r²SCAN predicts that Tl₂Pd₅Hf in I4/mmm has a density of 11.96 g/cm³, an energy above competing phases of 137 meV/atom, a cohesive energy of 4.31 eV/atom and a states at Fermi level of 0.36 per eV per atom.

r²SCAN gives divanadium pentoxide in P4/n a density of 3.41 g/cm³, an energy above competing phases of -67 meV/atom and a cohesive energy of 5.84 eV/atom. As measured, V2O5 (Pmmn) has a density of 3.36 g/cm³ (293 K) and a cohesive energy of 5.6292 eV per atom (0 K).

r²SCAN predicts that a neutral Mn vacancy in MnCo4Al5 in R-3m (Mn-rich) has a formation energy of 0.25 eV.

PBEsol predicts that Pt₂W in Immm has a shear modulus of 158 GPa and a Young's modulus of 407 GPa.

HSE06 predicts that TlDy2InSe4 in R-3m (remark: 4f levels left out) has a calculated band gap of 1.39 eV.

r²SCAN predicts that PdNiSr₂B₂N₂ in Pccm has a volume of 14.0 Å³ per atom.

r2SCAN+rVV10 predicts that a (100) slab of TiLi₃NaTeSe₃ in Pnma has an ionization energy of 5.50 eV.

r2SCAN+U predicts that Fe₂Mg₇O₉ in C2 has a largest atomic moment of 3.39 μB, a magnetisation of 0.00 T and a lead of parallel spins over the best other order of -29 meV per magnetic atom.

r²SCAN gives a (11-1) slab of Ga₅FeY₁₇GdO₃₆ in Cm a surface energy of 1.12 J/m².

r²SCAN gives Zr₄SbN₃ in P6₃/mmc a calculated band gap of 0.00 eV.

r²SCAN gives the (010) surface of K2PdSb2 in Cmcm a surface energy of 0.21 J/m².

r²SCAN gives CePd4Al8 in I4/mmm a formation energy of -0.73 eV per atom.

r²SCAN predicts that Pb₂SrLi₆O₆ in R-3 has a volume of 12.4 Å³ per atom.

r2SCAN+rVV10 gives a (001) slab of HfY₂S₅ in Pnma an ionization energy of 6.44 eV.

r2SCAN+U+rVV10 predicts that cupric selenate in Pnma has a volume of 12.1 Å³ per atom.

r2SCAN+rVV10 gives GaSr₃NaSbAsTe₂ in P2₁/c a volume of 31.7 Å³ per atom.